DFT results

Calculations on Ga3ZnU2 (P63/mmc) with r²SCAN yield a calculated energy band gap of 0.00 eV.

With r²SCAN, we obtain for the (100) surface of Mn2SiO5 (C2/c) (remark: perhaps lowered by a distortion) a surface energy σ of 1.08 J/m^2.

With r²SCAN, we obtain for GeWO5 (Pmc21) a formation energy per atom of -2.05 eV atom⁻¹.

With r²SCAN, we obtain for Ni2MnYAs2 (P-3m1) a formation energy per atom of -0.79 eV atom⁻¹.

Calculations on MnF3 (manganic fluoride) (P6/m) (start: HSE06) with DFT (HSE06) yield a HSE06 band gap before the G0W0 quasiparticle correction of 2.15 eV.

With r²SCAN, we obtain for ilmenite-type CaPbO3 (R-3) a mass per unit volume of 6.78 g/cm^3, an E_hull (compound itself excluded from the hull) of -20 meV per atom and a cohesion energy of 4.62 eV atom⁻¹.

Calculations on TaOs3Tl4O12 (C2) with r2SCAN+rVV10 yield an energy gain ΔE of the lowest spin order identified, collinear or noncollinear, vs. the candidate's own order of 0.0 meV per magnetic atom, a non-collinear energy gain ΔE at fixed cell and atomic positions of 0.0 meV per magnetic atom, a noncollinear (NCL) energy gain ΔE vs. the lowest collinear (CL) state of 0.0 meV per magnetic atom, an energy gain of noncoplanar order over the lowest coplanar or collinear state of 0.0 meV per magnetic atom, a stabilization energy of the lowest collinear or noncollinear state relative to the ferromagnet of 194 meV per magnetic atom and a net magnetization μ₀M with unconstrained spin directions of 0.00 T.

With r²SCAN, we obtain for BeOsKH7 (P63mc) a calculated energy band gap of 2.68 eV.

With r²SCAN, we obtain for PtSrAs (P63/mmc) a bulk modulus B_0 of 81 GPa.

Calculations on Ti3SiO6 (P-1) with r2SCAN+U yield a calculated energy band gap of 0.91 eV.

Calculations on SnAlCr2Ti4 (I-42d) with r²SCAN yield a formation energy per atom of -0.28 eV atom⁻¹.

Calculations on Ag5AlS4 (I-4) with r2SCAN+rVV10 yield a formation energy per atom of -0.43 eV atom⁻¹.